Calculated properties

crystal; space group; theory; remark; ΔE_mix vs. Pmm2 YTiPd6 and Pmm2 YTiCu6 [meV/atom]
YTiCu3Pd3; Pm, #6; DFT-HSE06; doubtful: the cell and its end members may not have kept one structure; -45.12